Calculated properties

Compound & Symmetry & Functional & Optical dielectric constant & Index of refraction (n) & Birefringence & Below-gap reflectance & Electronic dipole polarizability [Å³ per formula unit] \\
\hline
tetragonal FeCuLuBaO$_{5}$ & P4mm, no. 99 & HSE & 4.73 & 2.17 & 0.150 & 0.137 & 15.1 \\